DFT results

DFT-r2SCAN run on C15 YFe2 [Fd-3m] finished: real dielectric function ε_1(633 nm) = -4.2, Im(ε) at 633 nm = 25
r2SCAN+U shifted to the HSE06 gap run on CrTiNbO6 [P42nm] finished: static refractive index n(0) = 2.36, electronic dielectric constant = 5.55, 589 nm refractive index = 2.46, birefringence in the long-wavelength limit = 0.148, refractive-index anisotropy at 589 nm = 0.160, reciprocal dispersive power = 18
DFT-r2SCAN run on Ca3Ga2As4 [Pnnm] finished: shear modulus = 34.2 GPa, modulus of elasticity = 84.0 GPa, negative ratio of transverse to axial strain = 0.23, volumetric mass density = 4.31 g/cc, K = 48.9 GPa, elastic anisotropy index Aᵁ = 0.58
r2SCAN+rVV10 run on C8H2O3Cl2 [C2/c] finished: heat of formation = -0.4 eV per atom